Task: estimate the r²SCAN+rVV10 result for a single W adatom on Cu(100) with Zn in a quarter of its top layer (remark: this method missed its lab check on metal adatoms; functionals disagree on its spin; the added element's arrangement is assumed; one such structure, met by chance).
Answer: atomic adsorption energy with respect to the isolated atom, once incorporated into or reconstructing the surface -4.927 eV

Task: estimate the r²SCAN+rVV10 result for a single Ti atom adsorbed at a close-packed step of Pt(100) (remark: this method missed its lab check on metal adatoms; the program warned about an electronic state; one such structure, met by chance).
Answer: atomic adsorption energy with respect to the isolated atom, once incorporated into or reconstructing the surface -8.061 eV

Task: estimate the r²SCAN+rVV10 result for a single Re adatom on clean GaN(10$\bar{1}$0) (remark: this method missed its lab check on metal adatoms; a lower site may have been missed; one such structure, met by chance).
Answer: atomic adsorption energy with respect to the isolated atom, once incorporated into or reconstructing the surface -3.543 eV

Q: What does r²SCAN+rVV10 give for a single W adatom on the Ta_0.75Bi_0.25 top layer of Ta(110) (remark: this method missed its lab check on metal adatoms; a lower site may have been missed; the added element's arrangement is assumed; one such structure, met by chance)?
A: The atomic adsorption energy with respect to the isolated atom, once incorporated into or reconstructing the surface is -8.869 eV.